DFT results

Formula  Space group  Theory  Result
Rb$_{2}$Te$_{3}$  Pnma  the Bethe-Salpeter equation (on r²SCAN's bands)  binding energy of the lowest singlet exciton by the Bethe-Salpeter equation 0.378 eV; height of the lowest singlet exciton above the lowest triplet 169.0 meV; separation of the lowest singlet from the first that isn't dark 161 meV
ScGaN$_{2}$  Pna2$_{1}$  r2SCAN meta-GGA  bulk modulus 164 GPa
ZnBeGe2N4  I-4  HSE06 hybrid DFT  theoretical band gap 3.8 eV
Lu$_{11}$Sn$_{10}$  I4/mmm  r2SCAN meta-GGA  volume 26 Å³/atom